First-principles data

formula, space group, theory, result, measured
Y3Pd3Cu2, "Cmcm, #63", r2SCAN, mean atomic volume 19.6 Å^3/atom, -
RbLi(NH2)2, "Pnma, #62", r2SCAN with spin–orbit coupling, spin splitting ΔEVB 0.00 meV; coefficient α of the SOC-induced valence-band spin splitting 0.00 eV Å; magnitude of the conduction-band spin splitting 0.00 meV; conduction-band spin-splitting constant α 0.00 eV Å, -
ZnGeF6, "R-3, #148", r2SCAN, r2SCAN band gap without spin-orbit coupling 5.52 eV, -
BaLa2F8, "P4/mmm, #123", HSE06, calculated lowest direct bandgap 8.81 eV; calculated SOC-corrected band gap 8.79 eV, -
Al2CrS4, "P-1, #2", r2SCAN, modulus of rigidity (G) 41.5 GPa; E-modulus 104 GPa; Poisson's ratio 0.25; mass density 3.13 g/cm^3; K 65.2 GPa; universal anisotropy factor AU 1.3, "Al2CrS4 (spinel, Fd-3m): density = 3.18 g/cm³ (X-ray density)"
YAg2ScS4, P2/m, r2SCAN, energy above hull (E_hull) 45 meV/atom; E_coh 4.66 eV/atom; mass density 4.84 g/cm^3, -
Na2PbNp3S8, R3m, r2SCAN+rVV10, energy above hull (E_hull) 100 meV/atom; E_coh 4.72 eV/atom; mass density 5.24 g/cm^3; formation energy E_f calculated with spin–orbit coupling (SOC) -1.503 eV/atom, -
SrScNpO6, P-31c, r2SCAN shifted to the HSE06 gap, n(0) 2.02; high-frequency dielectric constant 4.08; refractive index at 589 nm 2.09; birefringence in the long-wavelength limit 0.159; birefringence at a wavelength of 589 nm 0.178; reciprocal dispersive power 19, -
La4PtPS2, "P2/m, #10", r2SCAN+rVV10, imaginary part of the interband dielectric function at 0.5 eV 38; imaginary part of the interband dielectric function at 0.75 eV 23; imaginary part of the interband dielectric function at 1 eV 14; imaginary part of the interband dielectric function at 1.25 eV 9.1; imaginary part of the interband dielectric function at 1.5 eV 7.6; imaginary part of the interband dielectric function at 2 eV 3.1, -
TiV2Fe, "Immm, #71", r2SCAN, absorption cross section per unit volume of a small sphere in water from 400 to 700 nm 9.1 μm²/μm³; absorption cross section per unit volume of a small sphere in water from 700 to 1350 nm 3.0 μm²/μm³, -
Ca4GeP, "P4/mmm, #123", r2SCAN, electronic density of states at the Fermi level N(EF) 0.41 per eV per atom, -
LiCuSbO4, "Imma, #74", r2SCAN, magnetic moment at the Cu site 0.67 μ_B, -